First-principles data

Compound & Symmetry & System & Theory & Remark & 295 K ordinary Hall coeff. (low field, B along a, − for electrons, + for holes) [×10⁻¹⁰ m³/C] & Ordinary Hall coefficient R0 in the low-field limit (T = 295 K, H ∥ c, negative for electrons) [×10⁻¹⁰ m³/C] & Direction-averaged ordinary low-field Hall coefficient RH at 295 K (negative for electrons) [×10⁻¹⁰ m³/C] \\
\hline
Y-Mg-Cu compound YMg2Cu9 & P63/mmc & after r2SCAN structural relaxation & r2SCAN + Boltzmann transport with a constant mean free path & this method missed its lab check; the bands' parts of the mean Hall coefficient nearly cancel, so unequal scattering could change even its sign; so anisotropic that a polycrystal's value can lie far from the mean & 2.06 & -1.83 & 0.767 \\